First-principles data

1. N-vacancy defect near the interface between Al₂SiO₅ and GaN(0001), depth 1.5 Å in GaN, interface 1 = Ga-polar (0001) GaN meeting Al₂SiO₅, 4 Ga nearest neighbours: TASK (remark: one site in one model; a metastable level in HSE06; the same calculation in HSE06 missed its lab check) transition level above valence band of GaN (0/-1) 2.28 eV
2. interstitial O near the Al₂O₃/GaN(0001) interface, 0.0 Å into the GaN from interface 2, the N face, (000-1), of GaN against Al2O3, bonded to 3 Ga at charge +2, bonded to 3 Al at charge -2: r2SCAN meta-GGA (remark: one site in one model; a metastable level in HSE06; includes a wider rearrangement of the stack; the defect moves or rebonds away from this site; its depth differs with its charge; the same calculation in HSE06 missed its lab check) transition level above valence band of GaN (+2/+1) 1.21 eV, transition level above valence band of GaN (+1/0) 0.45 eV
3. an O vacancy with added 2 H near the interface of SiO2 on the polar faces of GaN, 2.5 Å into the amorphous SiO2 from interface 1, the Ga face, (0001), of GaN against SiO2: HSE06 hybrid DFT (remark: one site in one model; the passivant doesn't stay bonded at the defect; the defect moves or rebonds away from this site; this method missed its lab check) transition level above valence band of GaN (+4/+2) 1.37 eV
4. an N dangling bond (backed by two Si) near the interface of Si3N4 on GaN(1-100), 3.4 Å into the amorphous Si3N4 from interface 2: HSE06 hybrid DFT (remark: one site in one model; this method missed its lab check) transition level above valence band of GaN (+1/0) 2.07 eV, transition level below conduction band of GaN (+1/0) 1.14 eV, transition level above valence band of amorphous Si3N4 (+1/0) 1.12 eV, transition level below conduction band of amorphous Si3N4 (+1/0) 3.33 eV, transition level above valence band of GaN (0/-1) 2.29 eV, transition level below conduction band of GaN (0/-1) 0.92 eV
5. single aluminum vacancy near the interface of fully strained Al₀.₅Ga₀.₅N on (0001)-oriented GaN, interface 2: N-polar GaN(0001̄) in contact with Al₀.₅Ga₀.₅N, site 3.5 Å into Al₀.₅Ga₀.₅N with 4 N neighbours: HISS (remark: one site in one model; a metastable level in HSE06; the defect moves or rebonds away from this site; not converged with the cell's size; the same calculation in HSE06 missed its lab check) transition level above valence band of GaN (+3/+2) 1.24 eV
6. N-vacancy defect near the interface between HfO₂ and GaN(0001), in the GaN, 1.5 Å away from interface 1 with HfO₂, gallium face (0001): r2SCAN meta-GGA (remark: one site in one model; a metastable level in HSE06; the defect moves or rebonds away from this site; includes a wider rearrangement of the stack; the same calculation in HSE06 missed its lab check) transition level above valence band of GaN (+3/+2) 1.20 eV, transition level above valence band of GaN (+2/+1) 0.95 eV